{"formula": "Ti2N2O", "sg": "Cmc21", "case": "(010) surface, 9.0 Å film", "xc": "DFT (PBEsol)", "electron affinity (EA) [eV]": 2.65}
{"formula": "wurtzite AlAs", "sg": "P63mc", "case": "(11-20) surface, 8.1 Å thick", "observed": "AlAs (F-43m): electron affinity 3.5 eV (300 K)", "xc": "DFT (PBEsol)", "electron affinity (EA) [eV]": 3.92}